First-principles data

At the rev-vdW-DF2 level, the (110) surface plane of PdAgZn2 intermetallic (Fm-3m) (t_film = 8.7 Å) shows a work function φ of 4.93 eV.
According to r2SCAN+SOC, the (110) surface plane of RuPt3 intermetallic (P4/mmm) (t_film = 9.7 Å) has a theoretical band gap Eg of 0.00 eV.
According to r2SCAN, S-site Br (Br_{S}) in Sc4NS (C2/m) (sublattice concentration 1/6) has an electronic density of states near the Fermi level (within about 0.4 eV) of 0.646 states/eV per atom.
At the r2SCAN level, the (0001) surface plane of Nb4Rh intermetallic (R-3m) (t_film = 13.8 Å) shows an electronic density of states near the Fermi level (within about 0.2 eV) of 0.929 states/eV per atom.
At the HSE06 level, SrMg6Ga2 intermetallic (P4/mmm) shows an electronic density of states near the Fermi level (within about 0.4 eV) of 0.328 states/eV per atom.
According to PET-OMAD-S (machine-learned potential), Be2Cu4SiGeSe8 (Imm2) has a Voigt–Reuss–Hill shear modulus of 28.68 GPa, an aggregate Young's modulus Y (VRH) of 75.47 GPa, a max. Γ phonon freq. (computed cell) of 531.2 cm⁻¹, a mixing energy relative to BeCu2SiSe4 and BeCu2GeSe4 in the Amm2 structure of -2.154 meV per atom, a Hill-averaged Poisson ratio of 0.316 and a longitudinal acoustic velocity (polycrystalline average) of 4.487 km/s.
At the r2SCAN level, Ni-site Ag (Ag_{Ni}) (next to 4 Co, 4 Fe and 4 Ni) in MnFeCo2Ni4 intermetallic (P4mm) (sublattice concentration 1/16) shows an electronic density of states near the Fermi level (within about 0.4 eV) of 0.699 states/eV per atom, a spin polarisation near the Fermi level of -53.92 %, a net spin magnetic moment per cell of 49.88 Bohr magnetons and a maximum local spin moment of 3.576 Bohr magnetons.
According to LDA, CsKAcBiTe4 (P2/m) (remark: doubtful: it includes the strain energy of another functional's geometry) has a mixing energy relative to K2AcBiTe4 and Cs2AcBiTe4 in the P2/m structure of 26.37 meV per atom.